First-principles data

HgTl₂SnI₄(010) surface in C2/m, No. 12, 4.6 Å thin film
functional: hybrid DFT (HSE06)
electron affinity: 2.92 eV

FrGaS₂(001) surface in C2/c, No. 15, 8.2 Å thin film
functional: DFT (PBEsol)
electron affinity: 2.77 eV

PbCuF₄(010) surface in C2/m, No. 12, 8.6 Å thin film
functional: DFT (r2SCAN)
electron affinity: 6.62 eV

KLi₂SbSe₄(100) surface in I4̄2m, No. 121, 7.0 Å thin film
functional: DFT-LDA
electron affinity: 4.05 eV

Ge₅Si(101̄1) surface in P6̄2m, No. 189, H-passivated thin film, t = 8.8 Å
functional: hybrid DFT (HSE06)
electron affinity: 3.02 eV

ordered Na₀.₅Li₀.₅O(112̄0) surface in P6₃/mmc, No. 194, 6.6 Å thin film
functional: DFT (PBEsol)
electron affinity: 1.81 eV

InSb2S4F, As substituting for Sb (5-fold site) in a sheet, 1 in 8
functional: hybrid DFT (HSE06)
remark: doubtful
electron affinity: 3.86 eV

gallium sesquisulfide in Cmc2₁, No. 36, isolated sheet, 2L
functional: HISS
electron affinity: 4.35 eV